Simulation summary

* a-SiO2 with a surface OH coverage of 4.1 per nm², butyl(dimethylamino)dimethylsilane adsorbed, 1.45 nm² periodic slab model: ωB97M-V//r2SCAN+rVV10 (remark: not checked against measurements; one patch of a glass that a learned potential made; the slab has a lower form) molecular ΔE_ads (negative for binding) -1.17 eV